DFT results

According to r²SCAN+rVV10, CrTaF6 [Fm-3m, cubic] has a magnetic moment of 0.50 μB/atom.